Computed values

- Zn₇Se₆Te (space group Imm2), neutral missing Zn atom (site 3 of 4), supercell size: 28 atoms, reference: pure elements: rev-vdW-DF2 (remark: doubtful: it includes the strain energy of another functional's geometry) E_form 2.27 eV
- BaCa₂MgSe₄ (space group Cmcm), Cl-for-Se substitution (next to 4 Ca), substituted fraction x = 1/16: r2SCAN ΔE_sub 0.37 eV
- Cu₂ZnSiS₃Te (space group Cm): HSE06 computed direct band gap 1.985 eV
- Mg5Sc3 (space group Cmmm): LDA density of states N(E) averaged over approximately E_F ± 0.4 eV 0.922 states/eV per atom
- Co₃Ga (100) surface (space group I4/mmm), 3.6 Å thin film: PBEsol WF 4.79 eV
- Nb₂Ru₃In (space group P4/mmm), neutral Ru antisite on the In site, 24-atom host supercell: PBEsol density of states N(E) averaged over approximately E_F ± 0.4 eV 0.912 states/eV per atom
- Mg₄Au₂Zn (space group R3̄m), Sn-for-Zn substitution, substituted fraction x = 1/7: r2SCAN+SOC (remark: doubtful: it includes the strain energy of another functional's geometry) ΔE_sub 0.59 eV
- Zr3VO (space group Cmcm): PBEsol+DMFT largest lasting magnetic moment of any d shell in the paramagnetic regime 1.372 μ_B, highest instantaneous on-site magnetic moment of the d electrons 2.296 μ_B, ratio of the quasiparticle effective mass to the band mass 1.956
- Cr₃W₂ (space group C2/m): HSE06 density of states N(E) averaged over approximately E_F ± 0.4 eV 0.433 states/eV per atom
- BaZn₂O₃ (space group Immm): r2SCAN+D3(BJ) static dielectric constant κ 22.4
- RuIrCu, (101)-cut slab, roughly 10 Å in thickness, outermost Cu sites occupied by Rh: HISS density of states N(E) averaged over approximately E_F ± 0.2 eV 0.643 states/eV per atom
- GaAl2PSb2 (space group P1), neutral P-on-Sb antisite (site 2 of 4), 24-atom cell, from the pure elements: PET-OMat-S (machine-learned potential) E_form -0.80 eV
- FeCo₂Pt₃Ni₂ (110) surface (space group P4mm), 9.4 Å thin film: r2SCAN+rVV10 (remark: doubtful: it includes the strain energy of another functional's geometry) γ_surf 2.55 J m⁻²
- HgGaSbTe (space group R3m), Se substituting for Te, 25% Se: r2SCAN a-axis lattice constant 4.425 Å, c lattice constant 22.12 Å, doped-site bond distance d_avg, averaged over the 4 nearest neighbours 2.693 Å, atomic volume change ΔΩ/Ω_0 -2.113 %
- Li2MnSnSe4 (space group I-4), Cr substituting for Mn, 1 in 4: CAM-B3LYP computed largest E_g near the Fermi energy 4.779 eV, computed HOMO-LUMO gap 4.779 eV, cell spin magnetic moment 1 μ_B, maximum local spin moment 4.513 μ_B [measured: undoped Li2MnSnSe4 (orthorhombic): band gap = 2.03 eV]
- PtPd₃ (100) surface (space group I4/mmm), 5.8 Å thin film: r2SCAN+SOC density of states N(E) averaged over approximately E_F ± 0.2 eV 1.724 states/eV per atom
- TaNb2Mn3 (space group P4/mmm): PBEsol (remark: without LO-TO splitting) ω_max(Γ) 301 cm⁻¹
- InGa₂As₃ (space group Pmm2), Fe-for-Ga substitution (site 1 of 3), substituted fraction x = 1/8: TASK cell spin magnetic moment 5 μ_B, maximum local spin moment 3.810 μ_B
- Sn3Sb2Se6 (space group P-31m): PBEsol density of states N(E) averaged over approximately E_F ± 0.4 eV 0.184 states/eV per atom, Hill-averaged shear modulus G_H 18.46 GPa, Young's modulus (Voigt–Reuss–Hill average) 48.36 GPa, C11 53.69 GPa, C12 28.83 GPa, C13 35.76 GPa
- PdAu₂Al₆ (space group C2/m), neutral missing Al atom (next to 6 Al, 2 Au and 2 Pd), 45-atom host supercell: rSCAN density of states N(E) averaged over approximately E_F ± 0.4 eV 0.328 states/eV per atom
- Ta₄Co₇RuAl₄ (space group P4̄3m): HSE06 density of states N(E) averaged over approximately E_F ± 0.4 eV 0.180 states/eV per atom, spin polarisation of the electronic states near the Fermi level 87.70 %, maximum local spin moment 1.393 μ_B
- MoSi2-type Au2Al (space group I4/mmm), Ge substituting for Al, 1 in 16: HSE06 density of states N(E) averaged over approximately E_F ± 0.4 eV 0.200 states/eV per atom
- SnSi₃C₂Ge₂ (space group C2), neutral missing Si atom (site 2 of 2), 32-atom host supercell: TPSSh (remark: doubtful) computed largest E_g near the Fermi energy 0.226 eV, computed HOMO-LUMO gap 0.226 eV
- Ti₅Mo₃ (110) surface (space group P4/mmm), 11.2 Å thin film: LDA WF 4.81 eV
- BaMnRhP₂ (space group I4̄m2), neutral P antisite on the Mn site, 25-atom host supercell: PBEsol mean outward NN displacement Δr around the defect 0.248 Å, max. displacement of host atoms 0.254 Å
- Cr (space group Pm-3n), Mg substituting for Cr (12-fold site), 12.5% Mg: HSE06 density of states N(E) averaged over approximately E_F ± 0.4 eV 0.339 states/eV per atom
- Ni₄Cu₃Al (space group Pmm2), neutral Ni antisite on the Al site, supercell size: 32 atoms, reference: pure elements: MACE-MPA-0 (machine-learned potential) E_form 0.83 eV
- Sr₂MgIr₄Sb₃ (space group P4̄m2), neutral missing Sr atom, 30-atom host supercell: r2SCAN mean outward NN displacement Δr around the defect -0.019 Å, max. displacement of host atoms 0.118 Å
- TiMo₂S₃Se₃ (space group Cm): r2SCAN+rVV10 computed direct band gap 0.458 eV
- Pt2PdTe4Se2 (space group Cm): r2SCAN+D3(BJ) mean separation ⟨d⟩ between tellurium and its 3 closest neighbors 2.672 Å, mean separation ⟨d⟩ between selenium and its 3 closest neighbors 2.593 Å
- Ta5Fe (space group P4/mmm), (110) surface, 6.7 Å film: HSE06 computed electronic band gap 0.00 eV
- Sr₂ZnSb₂ (100) surface (space group Cmc2₁), 4.6 Å thin film: HSE06 computed direct band gap 1.623 eV